Calculated properties

When the aqueous reaction S(O)2(OH)(OOH) + Ge(OH)3(SiH3) → H2SO4 + Ge(OH)3(OSiH3) (undissociated molecules at 1 mol/L in pure water, no explicit solvent) is calculated with ωB97M-V/SMD//B3LYP-D4 (remark: checked against only a few measurements), the Gibbs free energy of reaction at 25 °C is -467.0 kJ mol⁻¹ and the ΔE<sub>rxn</sub> (electronic) is -469.7 kJ mol⁻¹.
We ran ωB97M-V/SMD//B3LYP-D4 on the aqueous reaction H3PO4 + In(OH)2(NHInCl2(H2O))(H2O) → P(O)(OH)2(OInCl2(H2O)) + In(OH)2(NH2)(H2O) (pure water as a continuum only, non-dissociated solutes at 1 mol/L) (remark: checked against only a few measurements) and found that its Gibbs free energy of reaction at 25 °C is -29.7 kJ mol⁻¹ and its ΔE<sub>rxn</sub> (electronic) is -25.4 kJ mol⁻¹.
When the SiF<sub>3</sub>(SiH<sub>3</sub>) + HOCl reaction yielding HCl + SiF<sub>3</sub>(OSiH<sub>3</sub>) in water (pure water as a continuum only, non-dissociated solutes at 1 mol/L) is calculated with PBE0-D3(BJ)/SMD//B3LYP-D4 (remark: checked against only a few measurements), the Gibbs free energy of reaction at 25 °C is -427.0 kJ mol⁻¹.
When the aqueous reaction HOCl + H16O2Si10 (SMILES O[Si]1(O)[SiH]2[SiH2][SiH]3[SiH2][SiH]([SiH2]2)[SiH2][SiH]1[SiH2]3) → HCl + H16O3Si10 (SMILES O[Si]1(O)O[SiH]2[SiH2][SiH]3[SiH2][SiH]([SiH2]2)[SiH2][SiH]1[SiH2]3) (pure water as a continuum only, non-dissociated solutes at 1 mol/L) is calculated with LC-ωPBE-D3(BJ)/SMD//B3LYP-D4 (remark: checked against only a few measurements), the Gibbs free energy of reaction at 25 °C is -423.5 kJ mol⁻¹.